DFT results

HfSnSiGeO8 (I-4, no. 82) by DFT (r2SCAN) => density 7.278 g cm⁻³, average nearest-neighbor distance 1.782 angstrom, lattice parameter a 4.773 angstrom, unit-cell parameter c 10.54 angstrom, average distance from Ge to its 4 nearest neighbors 1.767 angstrom, average distance from Si to its 4 nearest neighbors 1.664 angstrom
Ge4S2TeSe (Cm, no. 8) by rev-vdW-DF2 => density 4.949 g cm⁻³, average nearest-neighbor distance 2.507 angstrom, lattice parameter a 8.909 angstrom, unit-cell edge length b 7.733 angstrom, unit-cell parameter c 11.80 angstrom, lattice angle β of the conventional cell 112.1 degrees
NaLi2Sc3N3Cl3 (Cm, no. 8) by DFT (PBEsol) => density 3.020 g cm⁻³, average nearest-neighbor distance 2.281 angstrom, lattice parameter a 5.757 angstrom, unit-cell edge length b 9.972 angstrom, unit-cell parameter c 6.424 angstrom, lattice angle β of the conventional cell 107.4 degrees
In3Al3P3Sb2As (P31m) by DFT (PBE) => density 4.326 g cm⁻³, average nearest-neighbor distance 2.553 angstrom, lattice parameter a 7.275 angstrom, unit-cell parameter c 7.007 angstrom, average distance from As to its 4 nearest neighbors 2.567 angstrom, average distance from Sb to its 4 nearest neighbors 2.724 angstrom
Ti4Fe8Sn3C (Pm-3m, no. 221) by DFT (LDA) => density 8.709 g cm⁻³, average nearest-neighbor distance 2.419 angstrom, lattice parameter a 5.768 angstrom, average distance from Sn to its 8 nearest neighbors 2.555 angstrom, average distance from C to its 8 nearest neighbors 2.338 angstrom
HfTi2Co3Ge2Si (Pm, no. 6) by DFT (PBEsol) => density 8.523 g cm⁻³, average nearest-neighbor distance 2.416 angstrom, lattice parameter a 6.058 angstrom, unit-cell edge length b 3.767 angstrom, unit-cell parameter c 6.126 angstrom, lattice angle β of the conventional cell 119.5 degrees
YIn3O6 (Pc, no. 7) by DFT (r2SCAN) => density 6.899 g cm⁻³, average nearest-neighbor distance 2.154 angstrom, lattice parameter a 5.559 angstrom, unit-cell edge length b 5.700 angstrom, unit-cell parameter c 9.768 angstrom, lattice angle β of the conventional cell 124.6 degrees
LaAlSe3 (R3c, no. 161) by DFT (PBE) => density 4.155 g cm⁻³, average nearest-neighbor distance 2.463 angstrom, lattice parameter a 7.130 angstrom, unit-cell parameter c 21.94 angstrom, average distance from Al to its 3 nearest neighbors 2.324 angstrom